First-principles data

When KNaCdO$_2$ (C2/m, no. 12) is calculated with rev-vdW-DF2 (remark: doubtful: it includes the strain energy of another functional's geometry), the ΔE$_f$ is -1.29 eV per atom.
We ran PBEsol on YAu$_2$Ge$_2$ (I4/mmm, no. 139) and found that its ΔE$_f$ is -0.52 eV per atom.